DFT results

HSE predicts that the B vacancy (VB) in h-boron nitride in #194 (at the measured lattice, charge -1, spin 1, about D3h symmetry, nucleus: B with 3 N at 1.40 to 1.47 Å, 1.4 Å from the atom with the most spin, mean of 6 alike) (remark: in a test radical the isotropic part was over 25% off the all-electron value) has a smallest-magnitude principal value of the ¹¹B hyperfine tensor of -1.81 MHz, a ¹¹B principal hyperfine component A2 (intermediate in magnitude) of -4.35 MHz, a principal ¹¹B hyperfine coupling constant with the largest absolute value of 5.30 MHz and a core-polarization contribution to the ¹¹B isotropic hyperfine coupling constant of 0.47 MHz.